Compound	Symmetry	System	Method	Result	experimental value
MgZn7S7Se	P3m1	with the lattice vectors of CdZn7S7Se	DFT-PBEsol	energy at which optical absorption first reaches 10 per micrometre 3.396 eV; reflectance at 589 nm 21.93 %; index of refraction n for 589 nm light 2.759; 589 nm extinction coefficient 0.079; index of refraction n for 193 nm light 2.224; 193 nm extinction coefficient 2.152	-
Mg2Nb2O7	C2/m	-	TPSS	energy at which optical absorption first reaches 10 per micrometre 4.080 eV; reflectance at 589 nm 12.83 %; index of refraction n for 589 nm light 2.116; 589 nm extinction coefficient 0.000; index of refraction n for 193 nm light 2.348; 193 nm extinction coefficient 0.666	-
HfSi3C4	Amm2	Pm-ordered	hybrid DFT (HSE06)	energy at which optical absorption first reaches 10 per micrometre 3.531 eV; reflectance at 589 nm 24.32 %; index of refraction n for 589 nm light 2.946; 589 nm extinction coefficient 0.000; index of refraction n for 193 nm light 2.950; 193 nm extinction coefficient 1.695	-
Hg2Cd2S3Se	Pmm2	-	hybrid DFT (HSE06)	energy at which optical absorption first reaches 10 per micrometre 2.757 eV; reflectance at 589 nm 18.73 %; index of refraction n for 589 nm light 2.498; 589 nm extinction coefficient 0.245; index of refraction n for 193 nm light 2.563; 193 nm extinction coefficient 1.359	-
Al6NP4As	P3m1	4 GPa	DFT (r2SCAN)	energy at which optical absorption first reaches 10 per micrometre 3.798 eV; reflectance at 589 nm 24.81 %; index of refraction n for 589 nm light 2.983; 589 nm extinction coefficient 0.071; index of refraction n for 193 nm light 1.943; 193 nm extinction coefficient 2.779	-
CsBrF6	R-3m	on the lattice of CsClF6	DFT-PBEsol	energy at which optical absorption first reaches 10 per micrometre 3.858 eV; reflectance at 589 nm 9.560 %; index of refraction n for 589 nm light 1.895; 589 nm extinction coefficient 0.000; index of refraction n for 193 nm light 2.079; 193 nm extinction coefficient 0.020	-
Mg2AsN3	Cmc21	shear strain of +2.25% between the [100] and [001] directions	DFT (r2SCAN)	energy at which optical absorption first reaches 10 per micrometre 4.600 eV; reflectance at 589 nm 13.90 %; index of refraction n for 589 nm light 2.189; 589 nm extinction coefficient 0.000; index of refraction n for 193 nm light 2.593; 193 nm extinction coefficient 0.859	-
AgInTe2	Pna21	-	mBJ	energy at which optical absorption first reaches 10 per micrometre 2.032 eV; reflectance at 589 nm 30.67 %; index of refraction n for 589 nm light 3.368; 589 nm extinction coefficient 0.594; index of refraction n for 193 nm light 1.387; 193 nm extinction coefficient 1.956	AgInTe2 (chalcopyrite, I-42d): refractive index = 3.4
LaF3	P63/mmc	+1% uniaxial deformation along [0001]	hybrid DFT (HSE06)	energy at which optical absorption first reaches 10 per micrometre 9.934 eV; reflectance at 589 nm 5.511 %; index of refraction n for 589 nm light 1.614; 589 nm extinction coefficient 0.000; index of refraction n for 193 nm light 1.712; 193 nm extinction coefficient 0.000	unstrained LaF3 (P-3c1): refractive index = 1.6 (approximate)
Ag3CuS2	I41/a	(001)-plane biaxial strain: +1.6%	DFT (r2SCAN)	energy at which optical absorption first reaches 10 per micrometre 2.112 eV; reflectance at 589 nm 33.88 %; index of refraction n for 589 nm light 3.726; index of refraction n for 193 nm light 1.688; 193 nm extinction coefficient 1.684	-
LaHfSbO6	P312	+1% biaxial strain in the (11-20) plane, other dimensions held	DFT-PBEsol	energy at which optical absorption first reaches 10 per micrometre 4.152 eV; reflectance at 589 nm 13.23 %; index of refraction n for 589 nm light 2.143; 589 nm extinction coefficient 0.000; index of refraction n for 193 nm light 2.692; 193 nm extinction coefficient 0.765	-
Cs4Au2PBi	Amm2	-	DFT (r2SCAN)	energy at which optical absorption first reaches 10 per micrometre 1.767 eV; reflectance at 589 nm 32.06 %; index of refraction n for 589 nm light 3.404; 589 nm extinction coefficient 0.804; index of refraction n for 193 nm light 1.147; 193 nm extinction coefficient 1.061	-
Ba3ZnSe4	R-3c	-0.8% uniaxial deformation along [0001]	GW (G0W0 from HSE06)	energy at which optical absorption first reaches 10 per micrometre 3.890 eV; reflectance at 589 nm 15.38 %; index of refraction n for 589 nm light 2.291; 589 nm extinction coefficient 0.000; index of refraction n for 193 nm light 2.788; 193 nm extinction coefficient 1.471	-
chalcopyrite MgSiAs2	-	-	QSGW	energy at which optical absorption first reaches 10 per micrometre 3.045 eV; reflectance at 589 nm 27.58 %; index of refraction n for 589 nm light 3.212; 589 nm extinction coefficient 0.000; index of refraction n for 193 nm light 1.783; 193 nm extinction coefficient 2.483	-
CdSnO3	R-3c	(0001)-plane biaxial strain: +2%	DFT-PBEsol	energy at which optical absorption first reaches 10 per micrometre 2.588 eV; reflectance at 589 nm 18.14 %; index of refraction n for 589 nm light 2.430; 589 nm extinction coefficient 0.331; index of refraction n for 193 nm light 2.027; 193 nm extinction coefficient 0.897	-
Cs2MgZnAg2S4	C222	-	mBJ	energy at which optical absorption first reaches 10 per micrometre 4.128 eV; reflectance at 589 nm 12.37 %; index of refraction n for 589 nm light 2.085; 589 nm extinction coefficient 0.000; index of refraction n for 193 nm light 1.872; 193 nm extinction coefficient 1.252	-